DFT results

## aminated m-HfO₂(001) with 3.8 bridging NH₂/nm² and 3.8 bridging OH/nm², C atom (bonded to O and 2 C, and to N of the surface) of intact adsorbed hexafluoroacetylacetone (enol), surface coverage 0.95 nm⁻²
HSE06 ΔSCF on r2SCAN+rVV10 geometries results
remark: its lab check passed, but had no case like this; the surface is metastable, as it has a lower form; at best metastable, as a reacted form is lower; a bond of the surface opens
core-level C 1s binding energy (from the vacuum level of the adsorbate-free surface, calibrated to one measured line): 292.55 eV

## clean anatase-TiO₂(101) slab, C atom (in C6H14N; bonded to H, N and 2 C; C-N 1.47 Å, C-C 1.53 to 1.54 Å) of the adsorbed product of the step SiH3* → SiH2* + H* (earlier: SiH3(NiPr2) dissociates at its bond to NiPr2), surface coverage 0.86 nm⁻²
PBEsol ΔSCF on r2SCAN+rVV10 geometries results
remark: its lab check passed, but had no case like this; the product may have lower forms
core-level C 1s binding energy (from the vacuum level of the adsorbate-free surface, calibrated to one measured line): 290.82 eV

## pristine Mo(110), C atom (in C14H20HfO; bonded to 3 C, and to Mo of the surface) of reacted Hf(MeCp)2Me(OMe) (rearranged), surface coverage 0.65 nm⁻²
r2SCAN ΔSCF on r2SCAN+rVV10 geometries results
remark: its lab check passed, but had no case like this; other products may be lower
core-level C 1s binding energy (from the Fermi level, calibrated to one measured line): 283.94 eV

## pristine Rh(111), C atom (bonded to 3 H and Si) of intact adsorbed SiMeCl3, surface coverage 1.01 nm⁻²
PBEsol ΔSCF on r2SCAN+rVV10 geometries results
remark: its lab check passed, but had no case like this; at best metastable, as a reacted form is lower
core-level C 1s binding energy (from the Fermi level, calibrated to one measured line): 284.46 eV